Simulation summary

[r2SCAN with spin–orbit coupling] tetragonal ZrMnPd₆ [P4/mmm, tetragonal]: MAE per unit volume = -0.26 MJ/m³, magnetocrystalline anisotropy (MCA) = -0.20 meV per magnetic atom
[r2SCAN with spin–orbit coupling] monoclinic Ni₄AuGa [C2/m, monoclinic]: MAE per unit volume = 0.043 MJ/m³, magnetocrystalline anisotropy (MCA) = 0.0049 meV per magnetic atom
[r2SCAN with spin–orbit coupling] triclinic Co₄Ni₇Rh [P1̄, triclinic]: MAE per unit volume = 0.36 MJ/m³, magnetocrystalline anisotropy (MCA) = 0.027 meV per magnetic atom, μ₀H_K = 0.75 T, hardness parameter κ = 0.56, upper bound on (BH)_max = 291 kJ/m³
[r2SCAN with spin–orbit coupling] tetragonal Hf₂FeAg [P4/mmm, tetragonal]: MAE per unit volume = -1.84 MJ/m³, magnetocrystalline anisotropy (MCA) = -0.82 meV per magnetic atom
[r2SCAN with spin–orbit coupling] tetragonal Co₄PtGa₅ [P4/mmm, tetragonal]: MAE per unit volume = -0.16 MJ/m³, magnetocrystalline anisotropy (MCA) = -0.030 meV per magnetic atom
[r2SCAN with spin–orbit coupling] tetragonal V₂Ni₉Sn [P4/mmm, tetragonal]: MAE per unit volume = 0.12 MJ/m³, magnetocrystalline anisotropy (MCA) = 0.050 meV per magnetic atom
[r2SCAN with spin–orbit coupling] tetragonal Hf₃MnNi₁₂ [P4/mmm, tetragonal]: MAE per unit volume = -0.24 MJ/m³, magnetocrystalline anisotropy (MCA) = -0.15 meV per magnetic atom
[r2SCAN with spin–orbit coupling] orthorhombic Ti₃Mn₄Si₄ [Immm, orthorhombic]: MAE per unit volume = 0.16 MJ/m³, magnetocrystalline anisotropy (MCA) = 0.039 meV per magnetic atom